We ran r2SCAN+rVV10 on Ru_Co in CoPtGe2 (P21/m) (1 out of 8) and found that its substitution energy is -0.13 eV.
When SrInBi2 (P4/mmm) is calculated with DFT-LDA, the density of states within about 0.4 eV of the Fermi level is 0.489 states/eV per atom.
When Ti6Pb2O (P-3m1) is calculated with GGA-PBEsol, the volume is 16.1 Å³/atom.
When Fe3Co2Pt4 (C2/m) is calculated with PET-OMat-S (machine-learned potential) (remark: without LO-TO splitting), the highest zone-center phonon frequency is 269 cm-1.
We ran r2SCAN meta-GGA on lanthanum lutetium oxide (C2/m) and found that its volume is 14.7 Å³/atom.
When a neutral C-on-Br antisite in Ba2CN2BrI (Cm) (28-atom cell, from the pure elements) is calculated with HSE06 hybrid DFT, the formation energy is 7.97 eV.
When Co substituting for Pd in PdTe2 (P-3m1) (1 in 9) is calculated with GGA-PBEsol, the substitution energy is 0.41 eV.
When Ni8Au (I4/mmm) is calculated with r2SCAN meta-GGA, the density of states within about 0.4 eV of the Fermi level is 1.182 states/eV per atom, the spin polarisation near the Fermi level is -75.61 % and the largest spin moment on one atom is 0.822 μB.
When Pt_Cu⁰ (next to 3 Al, 6 Cu and 3 Pt) in PtCu3Al (R3m) (35-atom simulation cell) is calculated with GGA-PBEsol, the density of states within about 0.4 eV of the Fermi level is 0.393 states/eV per atom.
When V_Pt⁰ (site 2 of 4) in Sr3Pt8Zn (Cm) (36-atom simulation cell) is calculated with HSE12s, the density of states within about 0.4 eV of the Fermi level is 0.387 states/eV per atom.
We ran r2SCAN meta-GGA on ordered Ta0.25Nb0.75As0.5P0.5(010) (Cm) (5.1 Å slab) and found that its work function is 4.46 eV.
When CsClF6(11-20) (R-3) (15.8 Å slab) is calculated with r2SCAN+SOC, the ionization energy is 8.11 eV.
When a neutral Hg vacancy (site 1 of 4) in BeHg2Te3 (P3m1) (36-atom cell, from the pure elements) is calculated with PBEsol+D3(BJ) (remark: doubtful: it includes the strain energy of another functional's geometry), the formation energy is 1.28 eV.
When W2CoPt(100) (I4/mmm) (7.5 Å slab) is calculated with HSE03+SOC (remark: doubtful: it includes the strain energy of another functional's geometry), the surface energy is 3.27 J/m2.
We ran optB88-vdW on the (010) surface of Mg2Cu (Fddd) (8.9 Å film) and found that its density of states within about 0.2 eV of the Fermi level is 0.390 states/eV per atom.
We ran GGA-PBEsol on NiRhF6 (R-3) and found that its volume is 11.7 Å³/atom.
When the (100) surface of Sn5SSe4 (I4/mmm) (8.4 Å film) is calculated with GGA-PBEsol, the surface energy is 0.29 J/m2.
We ran HSE06 hybrid DFT on ordered Cs0.5Rb0.5LiMoO4 (P3) (remark: doubtful) and found that its hole mass (harmonic mean over directions) is 5.340 m_e.
We ran EAM (force field) on Au3Ag8 (C2/m) and found that its shear modulus (Hill average) is 34.25 GPa, its Young's modulus (Hill average) is 93.48 GPa, its Poisson's ratio (Hill average) is 0.364, its longitudinal speed of sound in a polycrystal is 3.508 km/s, its transverse speed of sound in a polycrystal is 1.620 km/s and its elastic Debye temperature is 212.1 K.
We ran HISS+SOC on a (010) film of Sr2ScSbO6 (about 11 Å thick, with Se for the outermost O) and found that its calculated smallest direct gap is 1.855 eV.
When chalcopyrite lithium gallium diselenide is calculated with r2SCAN meta-GGA, the hole mass (harmonic mean over directions) is 0.491 m_e and the median energy of the optical transitions is 6.065 eV.
When the (001) surface of Nb5Ru6Pd (Immm) (19.1 Å film) is calculated with DFT-LDA, the work function is 4.52 eV.
When the (110) surface of PdAuIn2 (P4/mmm) (7.0 Å film) is calculated with r2SCAN meta-GGA, the surface energy is 0.60 J/m2.
We ran r2SCAN meta-GGA on Ru_Si in ZrNi2Si2 (I4/mmm) (1 out of 10) and found that its lattice constant a is 3.739 Å, its lattice constant c is 9.833 Å, its mean distance from the doped site to its 5 nearest neighbours is 2.412 Å and its change in volume per atom is 1.369 %.
We ran rev-vdW-DF2 on K substituting for Sr in SrHfO3 (Pnma) (1 in 8) (remark: doubtful: it includes the strain energy of another functional's geometry) and found that its substitution energy is 4.57 eV.
We ran GGA-PBEsol on Hf substituting for Mo in MoP (P3m1) (1 in 18) and found that its substitution energy is -0.61 eV.
We ran r2SCAN+SOC on the (010) surface of Cu2SnTe3 (Imm2) (12.9 Å film) and found that its surface energy is 0.30 J/m2.
We ran MS1 on ordered CdS0.4Se0.2Te0.4(010) (Cm) (8.7 Å slab) (remark: doubtful: it includes the strain energy of another functional's geometry) and found that its surface energy is 0.26 J/m2.
We ran HISS on VWSn(110) (I4/mmm) (6.7 Å slab) and found that its calculated band gap is 0.00 eV.
We ran r2SCAN meta-GGA on Mg4IrRhGe2(11-20) (P-6m2) (4.3 Å slab) and found that its surface energy is 1.22 J/m2.
When Hf_Zr (site 3 of 3) in Zr5Ru6Al (C2/m) (1 out of 10) is calculated with HISS, the density of states within about 0.4 eV of the Fermi level is 0.183 states/eV per atom.
When ordered Sr0.75Ca0.25O (Pm-3m) is calculated with SCAN+rVV10, the mean electron effective mass is 0.52 m_e.